Calculated properties

Q: What does SevenNet-l3i5 (machine-learned potential) give for tetragonal SnTiZr2 (space group P4/mmm, no. 123)?
A: The volume is 21.1 Å³ per atom.

Task: estimate the r2SCAN result for hexagonal Cu2La2SbP (space group P-6m2, no. 187).
Answer: phonon-limited resistivity at 300 K 118.3 μΩ cm